Simulation summary

LDA on rescaled PBEsol geometries gives the open step along [11-2] on the (111) surface of Rh (Fm-3m) (unreconstructed, one layer high) (remark: not checked against measurements; fitted to a few narrow terraces) a step interaction parameter A (E_int/L = A/w² for step length L and terrace width w) of 299 meV Å.
RPBE on rescaled PBEsol geometries predicts that the ledge along [1̄21̄0] on the (101̄0)-oriented surface of Ru (ruthenium metal) (P6₃/mmc) (unreconstructed, monatomic height) (remark: not checked against measurements; not resolved from the numerical error) has a step interaction parameter A (E_int/L = A/w² for step length L and terrace width w) of 416 meV Å.
LDA on rescaled PBEsol geometries predicts that the [112̄]-oriented open step edge on the (111) face of Ir (iridium) (Fm3̄m) (unreconstructed, monatomic height) (remark: not checked against measurements; not resolved from the numerical error) has a step interaction parameter A (E_int/L = A/w² for step length L and terrace width w) of 541 meV Å.
DFT-PBEsol predicts that the ledge along [11̄1] on the (110)-oriented surface of Mo (molybdenum) (Im3̄m) (unreconstructed, monatomic height) (remark: not checked against measurements; not resolved from the numerical error) has a step interaction parameter A (E_int/L = A/w² for step length L and terrace width w) of -21 meV Å.
r2SCAN+rVV10 on rescaled PBEsol geometries predicts that the densely packed step exposing a triangular microfacet (step B) on the (111) facet of Cu (copper) (Fm3̄m) (unreconstructed, monatomic height) (remark: not checked against measurements; fitted to a few narrow terraces) has a step interaction parameter A (E_int/L = A/w² for step length L and terrace width w) of 195 meV Å.
DFT-PBEsol predicts that the step along [011] on the Al-ended (100) surface of RuAl (Pm-3m) (unreconstructed, one layer high) (remark: not checked against measurements; not resolved from the numerical error) has a step interaction parameter A (E_int/L = A/w² for step length L and terrace width w) of 256 meV Å.
DFT-PBEsol predicts that the [010]-oriented step edge on the aluminum-terminated (100) face of NiAl (nickel monoaluminide) (Pm3̄m) (unreconstructed, monatomic height) (remark: not checked against measurements; not converged with the slab's thickness or the k-mesh; fitted to a few narrow terraces) has a step interaction parameter A (E_int/L = A/w² for step length L and terrace width w) of 731 meV Å.
LDA on rescaled PBEsol geometries predicts that the ledge along [11̄1] on the (110)-oriented surface of W (tungsten) (Im3̄m) (unreconstructed, monatomic height) (remark: not checked against measurements; not resolved from the numerical error) has a step interaction parameter A (E_int/L = A/w² for step length L and terrace width w) of -60 meV Å.